Formula  Symmetry  System  Theory  Result
Cd3ZnSe3Te  Cm  -0.75% uniaxial strain along [100]  HSE06 hybrid DFT  theoretical VBM–CBM gap 1.35 eV
Cd2Si2PSb3  C2  -  DFT-LDA  theoretical lowest direct band-gap energy E_dir 0.250 eV
CuAgHgI4  No. 82  -  r2SCAN+D3(BJ)  me* 0.26 m0
KNaN2Cl  C2/m  -  HSE12s  density of states within about 0.4 eV of the Fermi energy 0.329 states/eV per atom; alloy formation enthalpy from the C2/m parent compounds K2N2Cl and Na2N2Cl 18.93 meV per atom